Computed values

According to PBEsol, the (110) surface of Sc3Ir2Cu in P4/mmm (4.4 Å film) has an E_vac − EF of 3.6 eV. At the PBEsol level, the P_{S} defect in MgAg2TiS4 (magnesium silver titanium sulfide) in I-4 (on 1 of 16 sublattice sites) (remark: doubtful: the moment doesn't fit the electron count, so bands are partly filled on this k-mesh) shows a net spin magnetisation per cell of 0.556 μB and a highest spin moment of any atom of 0.120 μB.